We ran PBEsol on a (110)-oriented film of AlCo2Mn (t ≈ 10 Å, outermost Al atoms replaced with Zn) and found that its magnetization M is 1.04 Bohr magnetons per atom. When aluminum-site scandium (site 2 of 5) in Al3Ti [I4/mmm, #139] (8.33% Sc substitution) is calculated with HSE06, the D(E) averaged from about 0.4 eV below to about 0.4 eV above EF is 0.379 states/eV per atom. When Hf2SeSTe2 [C2/m, #12] is calculated with LDA (remark: doubtful: it includes the strain energy of another functional's geometry), the E_form is -1.14 eV per atom. We ran HSE06 on phosphorus-site carbon (next to 2 Pd and 2 Si) in PdSi2P3 [Imm2, #44] (1 of 15 replaced) (remark: doubtful: the average over energy may be far from the value at the Fermi level itself, and can even change the other way) and found that its D(E) averaged from about 0.4 eV below to about 0.4 eV above EF is 0.077 states/eV per atom. When Au substituting for Ti in Ti3Al [P63/mmc] (1 in 18) is calculated with MACE-MPA-0+D3(BJ) (machine-learned potential), the energy of substitution is -0.33 eV. We ran HSE06 on a neutral Li interstitial in Mg2CdHgTe4 [Amm2] (32-atom cell) and found that its calculated maximum gap around the Fermi energy is 1.495 eV and its calculated HOMO-LUMO energy gap ΔEHL is 0.000 eV. When the (010) facet of Ti2Ga2O7 [P21/c, #14] (thickness t = 4.9 Å) is calculated with r2SCAN+D3(BJ)-ATM, the surface energy per unit area is 0.94 J/m^2. When the (100) facet of Ga2HfY2 [P4/mbm, #127] (thickness t = 18.2 Å) is calculated with r2SCAN+SOC (remark: doubtful: it includes the strain energy of another functional's geometry), the surface energy per unit area is 1.74 J/m^2.